Calculated properties

ordered Ga0.25Al0.75Sb (space group #156), neutral antimony on the gallium site, 32-atom cell by r²SCAN => mean radial shift ⟨Δr⟩ of the defect's first neighbours (negative if inward) 0.294 Å, displacement d_max of the most displaced host atom 1.200 Å
MoSn5 (space group #140) by PBEsol => density of states within about 0.4 eV of the Fermi energy 0.278 states/eV per atom, G_VRH 48.10 GPa, E_VRH 121.0 GPa, stiffness matrix element C11 147.2 GPa, stiffness matrix element C12 39.03 GPa, stiffness matrix element C13 49.20 GPa